First-principles data

Formula  Case  Functional  Remark  net Bader charge of the reacting O atom at the TS [e]  net Bader charge of the reacting Si atom at the TS [e]  net Bader charge of the reacting Mo atom at the TS [e]  net Bader charge of the reacting N atom at the TS [e]
amorphous SiO$_{2}$ film surface with an areal OH density of 4.1/nm²  reaction O-[C3H9Si]* + Mo(NtBu)2(NMe2)2 → O-Mo(NtBu)2(NMe2)* + [C3H9Si]NMe2 (Mo(NtBu)2(NMe2)2 = bis(tert-butylimido)bis(dimethylamido)molybdenum) at a full inhibitor layer of (dimethylamino)trimethylsilane (bound by SiMe3(NMe2) + H* → SiC3H9* + C2H7N; 2.8 per nm²), less one molecule per cell,, 1.45 nm² cell  r2SCAN+rVV10  an unconfirmed saddle; one patch of a glass that a learned potential made; the slab has a lower form  -1.68  2.97  2.25  -1.19